DFT results

Within r²SCAN, Zr diffusion along the coincidence interface of Mo(110) with Ti-terminated TiN(111) (matched at 14:13 surface cells, rotated by 0.8°, TiN strained by 0.2% and -2.7%) (remark: this method missed its lab check; an idealized interface) is found to have an activation energy for migration of the Zr–vacancy pair on Mo sites along [-111] of 1.88 eV and an activation energy for migration of the Zr–vacancy pair on Mo sites along [1-12] of 1.88 eV.